Calculated properties

formula & space group & system & method & remark & surface energy [J m⁻²] \\
\hline
trigonal ordered Mg0.5Zn0.5O & P3m1, No. 156 & (11-20) slab, film thickness 8.2 Å & rigid-ion Morse (force field) & - & 1.3 \\
trigonal In2GaSb3 & P3m1, No. 156 & (11-20) slab, film thickness 4.5 Å & AM05 & doubtful: it includes the strain energy of another functional's geometry & 0.3 \\
Nb2AsP & Imm2 & (010) surface, 8.5 Å film & r²SCAN & doubtful: it includes the strain energy of another functional's geometry & 2.7 \\
TiSi & P63/mmc & (10-10) surface, 5.9 Å film & GGA-PBE & doubtful: it includes the strain energy of another functional's geometry & 1.4 \\
rhombohedral ordered AlAs0.5Sb0.5 & R3m, No. 160 & (11-20) slab, film thickness 18.7 Å & PET-MAD-S 1.6+D3(BJ) (machine-learned potential) & - & 0.8 \\
CrB-type NbB & Cmcm & (001) surface, 4.7 Å film & vdW-DF-C09 & doubtful: it includes the strain energy of another functional's geometry & 3.9 \\
orthorhombic PbSi2Ge3 & Imm2, No. 44 & (010) slab, film thickness 18.4 Å & PET-OMat-S (machine-learned potential) & - & 0.9 \\
hR6-calcium disilicide & - & (11-20) slab, film thickness 9.7 Å & PBE+D3(BJ) & doubtful: it includes the strain energy of another functional's geometry & 1.2 \\